Within HLE16, TlAg₂PO₄ (space group I4̄2m) is found to have a hole conductivity effective mass (directional harmonic mean) of 1.933 m_e.

Within MS1, Ca₄RbP₂As (space group P4/mmm) is found to have a hole conductivity effective mass (directional harmonic mean) of 0.675 m_e.

Within LDA, Bi2InO4F (space group C2/m) is found to have a hole conductivity effective mass (directional harmonic mean) of 1.087 m_e.

CdMg₅Te₃Se₃ (space group Pmm2) was studied in r²SCAN (remark: doubtful: the gap is so narrow that the bands may be inverted), where its hole conductivity effective mass (directional harmonic mean) equals 0.360 m_e.

Within r²SCAN, MgCd₃STe₃ (space group P3m1) is found to have a hole conductivity effective mass (directional harmonic mean) of 0.309 m_e.

Within WC, SnBa₂F₆ (space group Immm) is found to have a hole conductivity effective mass (directional harmonic mean) of 2.658 m_e.

TaCs₂OCl₅ (space group I4mm) was studied in LDA, where its hole conductivity effective mass (directional harmonic mean) equals 1.828 m_e.

Cd₅OSe₄ (space group I4̄m2) was studied in r2SCAN+D3(BJ), where its hole conductivity effective mass (directional harmonic mean) equals 0.253 m_e.

Au₂K₆IBr₃ (space group C2) was studied in PBEsol (remark: doubtful), where its hole conductivity effective mass (directional harmonic mean) equals 3.311 m_e.

Within TASK, HgCs₂SiSe₄ (space group I4̄2m) (remark: doubtful) is found to have a hole conductivity effective mass (directional harmonic mean) of 2.371 m_e.

HfK₂F₄Cl₂ (space group C2/m) was studied in r²SCAN (remark: doubtful), where its hole conductivity effective mass (directional harmonic mean) equals 7.402 m_e.

Within LDA, CsFrAt₂ (space group P4/mmm) (remark: doubtful) is found to have a hole conductivity effective mass (directional harmonic mean) of 0.834 m_e.

Ag₂Y₂Ba₂S₂TeSe₃ (space group Cm) was studied in PBEsol, where its hole conductivity effective mass (directional harmonic mean) equals 0.364 m_e, its Voigt–Reuss–Hill shear modulus equals 30.47 GPa, its Young's modulus (Voigt–Reuss–Hill average) equals 76.54 GPa, its Γ-point frequency of the computational cell's topmost phonon branch equals 253.6 cm⁻¹, its energy relative to the composition-weighted average of BaYAgSSe₂ and BaYAgSTe₂ in their Cmcm forms equals 2.595 meV per atom and its Voigt-Reuss-Hill Poisson ratio ν_VRH equals 0.256.

Within r²SCAN, ReK₂RbO₄ (space group I4̄) (remark: doubtful) is found to have a hole conductivity effective mass (directional harmonic mean) of 5.408 m_e.

KRbCsSb (space group F4̄3m) was studied in LDA (remark: doubtful), where its hole conductivity effective mass (directional harmonic mean) equals 0.673 m_e.

Within rVV10, Hf₄N₄AtBr₃ (space group Fmm2) is found to have a hole conductivity effective mass (directional harmonic mean) of 0.537 m_e, a Voigt–Reuss–Hill shear modulus of 28.42 GPa, a Young's modulus (Voigt–Reuss–Hill average) of 70.06 GPa, a Γ-point frequency of the computational cell's topmost phonon branch of 758.3 cm⁻¹, an energy relative to the composition-weighted average of HfNAt and HfNBr in their Pmmn forms of 0.153 meV per atom and a Voigt-Reuss-Hill Poisson ratio ν_VRH of 0.233.

CdAgLaAs₂ (space group P3m1) was studied in r²SCAN, where its hole conductivity effective mass (directional harmonic mean) equals 0.200 m_e.

BiSbTe₂Cl₂ (space group Pm) was studied in r2SCAN+D3(BJ), where its hole conductivity effective mass (directional harmonic mean) equals 1.284 m_e.

Within r²SCAN, ordered Sc₀.₆Ga₀.₄N (space group C2/m) is found to have a hole conductivity effective mass (directional harmonic mean) of 0.515 m_e.

SnAg₂Se₂Te (space group Cmc2₁) was studied in HSE06, where its hole conductivity effective mass (directional harmonic mean) equals 0.224 m_e.

Th3Te3H3IBr2 (space group Cm) was studied in MS0, where its hole conductivity effective mass (directional harmonic mean) equals 0.898 m_e.

Within r²SCAN, TiSiO₄ (space group I4₁md) is found to have a hole conductivity effective mass (directional harmonic mean) of 1.562 m_e and a Γ-point frequency of the computational cell's topmost phonon branch of 896.1 cm⁻¹.

ThAg₂Na₂S₄ (space group C2/m) was studied in r2SCAN+D4, where its hole conductivity effective mass (directional harmonic mean) equals 0.865 m_e.

Within v2-sregTM, Ga₃AgAs₂S₂ (space group P4̄m2) is found to have a hole conductivity effective mass (directional harmonic mean) of 0.193 m_e.

Within TASK, AlInMgO₄ (space group R3m) is found to have a hole conductivity effective mass (directional harmonic mean) of 2.653 m_e.

Within r²SCAN, ScCN₂F (space group Cmcm) is found to have a hole conductivity effective mass (directional harmonic mean) of 0.798 m_e.

NbAlO₄ (space group P2₁2₁2) was studied in MS1, where its hole conductivity effective mass (directional harmonic mean) equals 1.594 m_e.

Within LDA, Ga₂MgSe₄ (space group P4̄2m) is found to have a hole conductivity effective mass (directional harmonic mean) of 0.774 m_e.

Within rSCAN, SnCd₂O₄ (space group C2/m) is found to have a hole conductivity effective mass (directional harmonic mean) of 1.376 m_e.

GaCuTeS (space group Cc) was studied in r²SCAN, where its hole conductivity effective mass (directional harmonic mean) equals 0.288 m_e, its Γ-point frequency of the computational cell's topmost phonon branch equals 319.7 cm⁻¹ and its energy relative to the composition-weighted average of CuGaS₂ and CuGaTe₂ in their I4̄2d forms equals 39.88 meV per atom.

GaCd₂LiS₄ (space group I4̄2m) was studied in PBEsol, where its hole conductivity effective mass (directional harmonic mean) equals 0.460 m_e, its Voigt–Reuss–Hill shear modulus equals 19.17 GPa, its Young's modulus (Voigt–Reuss–Hill average) equals 51.20 GPa, its elastic modulus C11 equals 67.75 GPa and its elastic modulus C12 equals 41.14 GPa.

Within HSE06, Ba3SrO8 (space group Imm2) (remark: doubtful) is found to have a hole conductivity effective mass (directional harmonic mean) of 2.221 m_e.